DFT results

formula	symmetry	case	functional	remark	result
low-cristobalite SiO2(101) (single-silanol coverage: 4.9 nm⁻²)	-	gain peak (mostly the C-C stretch of CH3 bonded to C; the lower in wavenumber of 2 such) in the infrared difference spectrum (after less before, reacting groups only, field normal to the surface, 20 cm-1 line width) of the step O-H* + Hf(NEt2)4 → O-Hf(NEt2)3* + HNEt2, cell area 1.6 nm²	r2SCAN+rVV10	such values missed their lab check in r2SCAN+rVV10; the product may have lower forms	harmonic frequency ω 1025 cm^-1
V_O defect in amorphous In-Hf-Zn oxide, In/Hf/Zn = 3/1/2	-	EF − E_CBM = 0, Δμ = 0 with respect to ½O2	hybrid DFT (HSE06)	a learned potential made the glass; not checked against measurements; some of its traps are shallow in r2SCAN, and may ionise in a larger cell; at some sites another trap is over 1 eV lower	site-to-site variation (standard deviation) of ΔHf for the defect with charge 0 0.73 eV
2D SnSiSe2 (SnS prototype), top Si+Se, bottom Sn+Se	-	in a form that is relaxed from a start with the two planes slid opposite ways, and the metals close together between the chalcogens, on the polar form's lattice	DFT (r2SCAN)	not checked against measurements; the gap closes away from the polar form, so it's sensitive to the k-mesh	energy referenced to the polar state -289.01 meV per 4-atom cell
Al	Fm-3m	randomly placed Cu atoms on Al sites, 25.0 per 100 lattice sites, atoms at rest, averaged over directions	LDA + Kubo-Greenwood on PBEsol geometries	-	residual electrical resistivity 13.5 μΩ·cm; residual resistivity per unit defect concentration 0.54 μΩ cm per % of sites
Si cluster model SiH(SiH3)2-H undergoing Si-H oxidation by H2O2 in water	-	stepwise oxidative pathway, 1 M etchant, 4 added explicit waters	LC-ωPBE-D3(BJ)/SMD//B3LYP-D4	this method missed its lab check; the change with temperature is unreliable	log10 of the Eyring rate constant per bond (s⁻¹) at 80 °C and 1 M etchant -12.9
Ni solute at the fcc Rh Σ5 (001) twist boundary	-	solute in place of Rh, solute density per area 1.38 nm⁻²	r2SCAN + Landauer transport	this method missed its lab check on pure metals' clean boundaries; what a magnetic solute adds depends strongly on the functional; the functionals differ on the solute's moment; may not be converged	impurity-induced excess boundary resistance (resistance × area) 0.025 fΩ m²; AR 0.424 fΩ m²; R̄ 50.2 %; ballistic Landauer conductance per unit area 1.185 ×10¹⁵ S/m²
solid Cr(C10H9)2 (C10H9 has SMILES Cc1ccc2cccc[c-]12)	-	P21/c molecular crystal with 4 formula units in the primitive unit cell	rev-vdW-DF2	-	mass density 1.438 g/cm3; lattice parameter (unique axis) 9.747 Å
otherwise Cl-terminated Ge(001)-(2×1)	-	reaction Cl* + H* → HCl(g) (recombinative desorption) at the two atoms of one dimer (Ge-Cl and Sn-H), 2.56 nm² surface cell	r2SCAN+rVV10	not checked against measurements	energy change of reaction, final state = separated products 1.53 eV; reaction energy ΔE before by-product desorption, products adsorbed 0.81 eV; desorption energy E_des (gaseous product) 0.72 eV